Computed values

Crystal & Symmetry & Case & Method & Remark & Result \\
\hline
amorphous Ga2O3 & - & O atom (bonded to 3 Ga at 1.83 to 2.16 Å), defect-free, quenched sample 5 & r2SCAN with semicore states & such values missed their lab check; a learned potential made the glass & quadrupole coupling C_Q of ¹⁷O 6.10 MHz \\
reaction HfH(cyclo[CCHCHCHCH])Cp(NH)* → HfH(cyclo[CCHCHCHCH])(NH)* + (Cp)* on Hf/N-terminated HfN(100) & - & - & RPBE//rev-vdW-DF2 & the saddle has no imaginary mode on a rigid slab; the barrier may be too low, as DFT didn't follow the whole path & activation barrier from the adsorbed reactant 1.13 eV \\
monoclinic hafnium oxide & - & N$_{i}$–Si$_{Hf}$, charge +2, spin 1/2, about C1 symmetry, nucleus: Hf with 7 O at 1.99 to 2.26 Å, 3.2 Å from the atom with the most spin & r2SCAN on HSE06 geometries & the isotropic part lacks core polarization & isotropic ¹⁷⁷Hf hyperfine coupling a 5.92 MHz; axial ¹⁷⁷Hf hyperfine coupling b (A∥ = a + 2b) 0.91 MHz \\
zincblende gallium arsenide & No. 216 & Ag$_{i}$, charge +1, atom: Ga with 4 As at 2.40 to 2.54 Å and 1 Ag at 2.62 Å, 2.6 Å from the defect & PBEsol ΔSCF on r2SCAN geometries & such values missed their lab check, which had only other elements; one k-point can split like atoms by about 0.3 eV & core-level Ga 2p binding-energy shift (relative to the perfect crystal) 0.37 eV \\